| Crystal | System | Functional | Distance from the Mg atom to its nearest neighbour, Se (charge 0) [Å] | Displacement of the Mg atom from the lattice site (charge 0) [Å] |
|---|---|---|---|---|
| rock salt PbSe | lead-site magnesium | HSE06 hybrid DFT | 2.79 | 0.00 |